Simulation summary

compound & symmetry & case & method & remark & result \\
\hline
NiCo$_{2}$HfO$_{6}$ (nickel cobalt hafnium oxide) & R3 & biaxially strained by +2.4% in the (0001) plane & TASK & - & maximum spin magnetic moment on a single atom 3.066 Bohr magnetons \\
Hf$_{2}$ZrNi$_{4}$Sb$_{4}$ (hafnium zirconium nickel antimonide) & I-42m & - & MACE-MPA-0 (machine-learned potential) & without LO-TO splitting & highest phonon wavenumber at q = 0 (without LO–TO splitting) 236 cm⁻¹ \\
AgMnTe$_{2}$ (silver manganese telluride) & R3m & - & SCAN & not the ground state; doubtful: it includes the strain energy of another functional's geometry & formation energy per atom -0.24 eV per atom \\
NaZnAsO$_{4}$ (sodium zinc arsenate) & I-4 & - & SevenNet-0 (machine-learned potential) & - & average volume per atom 15.2 Å3/atom \\
Ta4N5 & I4/m & -4.5% uniaxial strain along [100] & LAK & - & electronic density of states near the Fermi level (within about 0.2 eV) 0.147 states/eV per atom \\
Sc$_{4}$ZrSe (scandium zirconium selenide) & C2/c & - & MACE-MPA-0 (machine-learned potential) & - & formation energy per atom -0.40 eV per atom \\
Ti$_{2}$ZnBr$_{4}$ (titanium zinc bromide) & C2/m & - & r2SCAN+rVV10 & - & average volume per atom 27.1 Å3/atom \\
Sc2CoSn & P4/mmm & - & MGGAC & doubtful & net spin moment 0.22 μ_B/atom \\
C$_{2}$INO & P-1 & - & evGW0@r2SCAN & - & calculated lowest direct bandgap 5.163 eV \\
Pt-Pb compound Pt$_{2}$Pb$_{3}$ & P-3m1 & - & DFT (PBEsol) & - & compression modulus 82 GPa \\
TlRbLa2O4 & P-6m2, no. 187 & - & optB88-vdW & - & average volume per atom 19.7 Å3/atom \\
Sn3Ge3STe5 & Cm & - & WC & - & calculated VBM–CBM gap 0.21 eV \\